Compound  Symmetry  System  Theory  VBM depth below vacuum [eV]
Li2YO6I  R-3  (11-20) surface, 10.3 Å film  SG4  6.43
Lu2O2Se(11-20) surface  P-3m1  3.7 Å slab  r2SCAN meta-GGA  5.20